When Ca3Ag3AsP2 in #190 is calculated with rVV10 (remark: doubtful: it includes the strain energy of another functional's geometry), the energy difference ΔE with respect to the P-62m arrangement having 67% dissimilar-atom pairs is 7.642 meV per atom.